1. VPd3 in Pm-3m: MACE-MPA-0 (machine-learned potential) (remark: without LO-TO splitting) highest-frequency Γ mode without LO–TO splitting 213 cm⁻¹
2. Sn2VSSe5 in P3m1: rev-vdW-DF2 average DOS within approximately ±0.2 eV of the Fermi level 0.474 states/eV per atom, spin polarization P close to the Fermi level 73.16 %, maximum local spin moment 1.417 Bohr magnetons
3. Zr2S3Se in Fmm2: r2SCAN+D3(BJ) compression modulus 102 GPa
4. MgZnSSe in P2/m, pressurized to 9 GPa: r2SCAN+SOC average DOS within approximately ±0.2 eV of the Fermi level 0.080 states/eV per atom
5. Ni2Au2Sn3 in Amm2: HSE06 (remark: without LO-TO splitting) highest-frequency Γ mode without LO–TO splitting 204 cm⁻¹
6. N3Cl in Cmc21, pressurized to 1 GPa: r2SCAN m_e* 1.51 m0
7. ScBiO4 in Cmmm, pressurized to 4 GPa: HSE06 lattice parameter along the a axis 6.658 Å, lattice parameter b 6.905 Å, lattice parameter c 3.250 Å, calculated density 7.068 g/cm3, average distance from each atom to its closest neighbor 2.063 Å, shortest O nearest-neighbour distance 2.028 Å
8. Ag2NiSnS4 in I-4: r2SCAN cell volume per atom 22.1 Å^3/atom
9. Fe2InGa3Se8 in C2, non-spin-polarized: WC (remark: doubtful: it includes the strain energy of another functional's geometry) E − E_FM (reference started ferromagnetic) 1314 meV per Fe atom
10. FeCo2Ni in I4/mmm, lattice parameters set to FePt2Ni values: r2SCAN average DOS within approximately ±0.2 eV of the Fermi level 0.918 states/eV per atom, mean Fermi velocity ⟨v_F⟩ 3.413 10⁵ m/s, spin polarization P close to the Fermi level -68.30 %, maximum local spin moment 3.148 Bohr magnetons
11. Sn2H2Cl4 in P21/c: LDA theoretical lowest direct band-gap energy E_dir 3.106 eV
12. Sc3Ag2In in P4/mmm: LDA (remark: doubtful: it includes the strain energy of another functional's geometry) E_form -0.40 eV/atom